DFT results

Sr2SnSe4 (Ama2), P substituting for Se (4-fold site), 1 in 16 / hybrid DFT (HSE06) (remark: doubtful: it includes the strain energy of another functional's geometry) / substitution energy E_sub: 2.59 eV
Pt₃In₂ (P6₃/mmc, hexagonal), germanium-on-platinum substitution, substitution level 1/24 / SevenNet-l3i5 (machine-learned potential) / substitution energy E_sub: 0.82 eV
TaIr (Pmma), W substituting for Ta (site 1 of 2), 1 in 12 / r²SCAN+rVV10 / substitution energy E_sub: 0.68 eV
NbB2 (P-3m1), W substituting for Nb, 1 in 18 / DFT (LDA) (remark: doubtful: it includes the strain energy of another functional's geometry) / substitution energy E_sub: 1.82 eV
Ga₆N₃As₂Sb (Cm, monoclinic), germanium-on-gallium substitution (site 4 of 6), substitution level 1/18 / DFT (r2SCAN) / substitution energy E_sub: 0.60 eV
Zn2SnGeN4 (I-4), Al substituting for Zn (site 1 of 2), 1 in 8 / SevenNet-0 (machine-learned potential) / substitution energy E_sub: -2.60 eV
W2MoAl3N6 (P3m1), Ru substituting for Mo, 1 in 4 / hybrid DFT (HSE06) (remark: doubtful: it includes the strain energy of another functional's geometry) / substitution energy E_sub: 0.30 eV
wolframite InTaO4 (P2/c), Pt substituting for Ta, 1 in 4 / hybrid DFT (HSE06) / substitution energy E_sub: 10.42 eV
La2NiGa8 (Cmmm), Si substituting for Ga (site 2 of 3), 1 in 24 / DFT (PBEsol) / substitution energy E_sub: 0.28 eV
Li₄SSe (P4/mmm, tetragonal), phosphorus-on-sulfur substitution, substitution level 1/4 / DFT (LDA) (remark: doubtful: it includes the strain energy of another functional's geometry) / substitution energy E_sub: 3.57 eV
Pd₅SnSi (P4/mmm, tetragonal), aluminum-on-silicon substitution, substitution level 1/4 / PET-OMat-S (machine-learned potential) / substitution energy E_sub: 0.22 eV
Hf₃Ta₂S₃Se₇ (P3m1, trigonal), antimony-on-selenium substitution (site 4 of 7), substitution level 1/21 / r²SCAN+SOC (remark: doubtful: it includes the strain energy of another functional's geometry) / substitution energy E_sub: 2.80 eV
double perovskite barium ytterbium niobate, sulfur-on-oxygen substitution, substitution level 1/18 / BEEF-vdW (remark: doubtful: it includes the strain energy of another functional's geometry) / substitution energy E_sub: 3.47 eV
Pd₂₅Ge₉ (P3̄, trigonal), tin-on-germanium substitution (8-fold site), substitution level 1/9 / DFT (r2SCAN) / substitution energy E_sub: 0.18 eV
Cu₃AsSe₄ (I4̄2m, tetragonal), antimony-on-copper substitution (site 2 of 2), substitution level 1/12 / DFT (r2SCAN) / substitution energy E_sub: 1.25 eV
Zr₃TiTe₈, chlorine-on-tellurium substitution (next to 1 Ti and 2 Zr) in a sheet, substitution level 1/24 / SevenNet-0 (machine-learned potential) / substitution energy E_sub: -1.33 eV